First-principles data

When In on Ge's site in rutile GeO2 (P42/mnm) (charge -1) is calculated with HSE06, the indium–oxygen distance for the 6 closest oxygen neighbors is 2.06 angstrom and the In–O bond-stretching force constant (6 nearest O neighbours) is 10.4 eV/Å².